Sc4Se3O4 (#38) / r²SCAN+D3(BJ)-ATM (remark: doubtful: the k-mesh, or the interpolation on it, may be too coarse) / calculated lowest direct bandgap 0.725 eV
MgAgCl3 (R-3) / r²SCAN0 / calculated lowest direct bandgap 5.782 eV
AgCs3O2 (#72) / HSE06 hybrid DFT / calculated lowest direct bandgap 2.719 eV
Hg3ZnS2Te2 (Pmm2), -1.2% biaxial strain in the (001) plane / HSE06 hybrid DFT / calculated lowest direct bandgap 0.168 eV